Calculated properties

When the fluorine-fluorine pair (F$_{\mathrm{O}}$–F$_{\mathrm{i}}$) in monoclinic ZrO$_{2}$ (P2$_{1}$/c) (charge -1, spin 1/2, on the O site with 3 Zr at a mean 2.09 Å, about C1 symmetry, nucleus: Zr with 7 O at 2.07 to 2.32 Å, 3.37 Å from the atom with the most spin) is calculated with hybrid DFT (HSE06) (remark: not checked against measurements), the ⁹¹Zr nuclear quadrupole coupling constant (NQCC) is -17.2 MHz and the asymmetry parameter η is 0.63.